Calculated properties

formula, symmetry, system, theory, remark, result, measured
CsRb2CrH6, Fm-3m, -, r2SCAN + SOC, -, Cr orbital moment for magnetization along [1 2 −1] -0.016 μ_B; Cr orbital moment for magnetization along [101] -0.016 μ_B, -
strontium nickelate, P63mc, hole transport, HSE06 + SOC, -, Seebeck coefficient at 900 K and a carrier concentration of 1e+18 cm⁻³ 856 uV/K; Seebeck coefficient at 900 K and a carrier concentration of 1e+19 cm⁻³ 658 uV/K; Seebeck coefficient at 900 K and a carrier concentration of 1e+20 cm⁻³ 461 uV/K; Seebeck coefficient at 900 K and a carrier concentration of 1e+21 cm⁻³ 270 uV/K, -
LiSr2OsN4, P21/m, -, r2SCAN meta-GGA, -, size of the Os NMR quadrupolar coupling CQ 333 MHz; highest nuclear quadrupole resonance frequency of osmium 170 MHz, -
serrabrancaite (MnPO4·H2O), -, 300 K, r2SCAN+U, -, median heat-carrier speed in the most thermally conductive direction 2.5 km/s; median relaxation time of heat-carrying phonons along the highest-κ direction 5.5 ps, -
VCoIr2, P4/mmm, -, r2SCAN + SOC, -, mL(Co) with spins along the c direction 0.055 μ_B; μ_orb of Co (spins ∥ a) 0.035 μ_B, -
ZrB2(11-20)/PdSe(110), -, -, r2SCAN+rVV10, -, dipole potential step across the interface -1.38 eV, -
LaZrIr2Al, I-4m2, -, r2SCAN meta-GGA, -, EFG tensor eigenvalue Vzz for Ir -27.5 ×10²¹ V/m²; asymmetry parameter of the electric field gradient at Ir 0.93; size of the Ir NMR quadrupolar coupling CQ 542 MHz; highest nuclear quadrupole resonance frequency of iridium 307 MHz, -
Ca3Cu2O5, Immm, "Cu 2p core level, reference: copper, in space group 225", r2SCAN meta-GGA, "Divalent Cu's line probably comes out about 2 eV too low, so even the shift's sign may be wrong", binding energy relative to the valence band maximum 931.89 eV; ΔBE -0.81 eV; core-hole screening contribution to the binding energy shift -0.91 eV, -
CdSnAsP, Cc, -, r2SCAN+rVV10, -, root-mean-square displacement of arsenic atoms along a at 298 K 0.104 Å; rms displacement of As along the b axis at 298 K 0.103 Å; 298 K rms displacement ⟨u_c²⟩^(1/2) of arsenic atoms 0.111 Å; root-mean-square displacement of phosphorus atoms along a at 298 K 0.103 Å; rms displacement of P along the b axis at 298 K 0.104 Å; 298 K rms displacement ⟨u_c²⟩^(1/2) of phosphorus atoms 0.099 Å, -
Re2SbO6, C2/c, -, HSE06 + SOC, -, intrinsic Seebeck coefficient at 300 K -5 uV/K; intrinsic Seebeck coefficient at 600 K -6 uV/K; intrinsic Seebeck coefficient at 900 K -4 uV/K, -
Ge4As2Te7, R-3m, mobile electrons, r2SCAN + SOC, "The undoped crystal's own electrons and holes change the coefficient by 10 μV/K or more up to 10¹⁹ per cm³ at 300 K, up to 10²⁰ at 600 K and up to 10²⁰ at 900 K, and the second set's often at heavier doping and lower temperature too. Those values, of which some even have their sign reversed, hang on the gap, and on giving electrons and holes the same relaxation time. r2SCAN can close a real gap", Seebeck coefficient at 600 K and a carrier concentration of 1e+18 cm⁻³ 78 uV/K; Seebeck coefficient at 600 K and a carrier concentration of 1e+19 cm⁻³ 21 uV/K; Seebeck coefficient at 600 K and a carrier concentration of 1e+21 cm⁻³ -106 uV/K, -
monoclinic AlNbO4, C2/m, "F on O's site, site 4i at 0.14 0 0.03", r2SCAN with HSE06 band edges, -, (0/+) level's depth below the conduction band minimum 0.95 eV, -
MnNi6In, P4/mmm, -, r2SCAN + SOC, -, mL(Mn) with spins along the c direction 0.015 μ_B; μ_orb of Mn (spins ∥ a) 0.014 μ_B, -
ThIrSi3, I4mm, -, r2SCAN meta-GGA, -, size of the Ir NMR quadrupolar coupling CQ 85.6 MHz; highest nuclear quadrupole resonance frequency of iridium 42.8 MHz, -
hcp terbium, -, -, r2SCAN+D4, in its own antiferromagnetic order; 4f moments left out, total magnetic moment per atom 0.00 Bohr magnetons per atom, saturation moment per atom 9.34 μB (extrapolated to 0 K)
Nb5Ir4Zn, P4/mmm, -, r2SCAN meta-GGA, -, convex hull distance ΔE_hull 61 meV atom⁻¹, -